Calculated properties

We ran r²SCAN on interstitial hydrogen in amorphous indium tungsten oxide (In:W = 14:1) (charge -1 (hydroxyl), O–In bond lengths 2.18, 2.20 and 2.63 Å, H to next O 1.73 Å) (remark: a learned potential made the glass; this method's wavenumbers just missed their lab check) and found that its harmonic O–H bond-stretching wavenumber is 3231 cm^-1, its bond length d(O-H) is 0.988 Å and its Bader charge of the hydrogen atom is 0.60 e.